Compound & Symmetry & Functional & Result \\
\hline
SrCa2BiN & P4/mmm & DFT (r2SCAN) & atomic volume 25.1 Å³ per atom \\
In₂NbO₃ & P1̄ & DFT (r2SCAN) & density ρ 6.37 g/cm^3; energy above the lowest-energy combination of other phases 28 meV/atom; atomisation energy per atom 5.23 eV atom⁻¹; Fermi-level density of states 0.15 per eV per atom \\
Ba₂Sr₂MnFeTa₂O₁₂ & C2/m & hybrid DFT (HSE06) & calculated minimum direct band gap 2.97 eV \\
(303̄2)-oriented palladium silicide surface & P6̄2m & DFT (r2SCAN) & surface formation energy 1.54 J m⁻² \\
In₂B & Immm & DFT (r2SCAN) & atomic volume 20.4 Å³ per atom \\
Na₂Sr₂Nb₆W₃Te₃O₃₆ & P3̄m1 & DFT (r2SCAN) & formation energy -2.30 eV atom⁻¹ \\
Ni₄Pd₇Zn & P4/mmm & DFT (r2SCAN) & net magnetization 0.44 μ_B/atom \\
Be4Ni3Al5O16 & C2/m & hybrid DFT (HSE06) & net magnetization 0.04 μ_B/atom \\